{"formula": "InGaZnO4 in the amorphous state", "case": "O atom (bonded to 2 In, 1 Ga and 1 Zn; to 3 In and 1 Ga without the defect; 2.97 Å from the defect) at an O vacancy holding one H (charge +1; as H on metal; the missing O was bonded to 1 In, 2 Ga and 1 Zn; nearest metals Zn at 2.0 Å, Ga at 2.2 Å, In at 2.3 Å, Zn at 3.3 Å and Ga at 3.4 Å)", "xc": "DFT (r2SCAN)", "remark": "not checked against measurements; a learned potential made the glass; includes a lasting rearrangement of the glass; without the cell's charged background, about 0.2 eV higher per unit of positive charge; with the core hole its sign may differ", "initial-state O 1s binding-energy shift (relative to its element's mean in the defect-free film) [eV]": -0.06, "initial-state O 1s binding-energy shift (relative to the same atom without the defect) [eV]": -0.11}